DFT results

formula & symmetry & system & theory & surface energy [J/m2] \\
\hline
MnFe$_{2}$Co$_{3}$ & P4/mmm & (203) face & r²SCAN & 2.82 \\